Computed values

We ran r²SCAN on the (201) face of Sc4AsTe3 [Cmmm] and found that its specific surface energy is 0.43 J m-2.